First-principles data

[DFT-PBEsol] Bi5SbS3Te6, Vac_S⁰ (site 1 of 3) in a sheet, 30-atom cell (remark: doubtful): ionisation energy = 4.7 eV
[MACE-MPA-0 (machine-learned potential)] BaSnNb2O8(100) slab in #12, 13.5 Å film: surface energy γ = 1.3 J m-2